When Ru on Si's site at the perfect screw dislocation in Si in Fd-3m (Burgers vector 1/2⟨110⟩, line along ⟨110⟩, core structure: glide set, reconstructed with a double period, one defect per 15.4 Å of line) is calculated with r²SCAN (remark: not checked against measurements), the core-site defect level (0/-1) above bulk Ev is 0.39 eV and the core-site defect level (-1/-2) above bulk Ev is 0.50 eV. We ran HSE06 on r²SCAN geometries on substitutional C on the As site at the Ga core of the vacancy Frank partial in cubic gallium arsenide (GaAs) in F-43m, #216 (b = 1/3⟨111⟩, ξ = ⟨110⟩, SF plane (111), best core geometry from the search, supercell length 16.0 Å per defect along the line) (remark: not checked against measurements; includes the potential of a charged line, which depends on the cell) and found that its core-site defect level (+1/-1) above bulk Ev is 0.47 eV.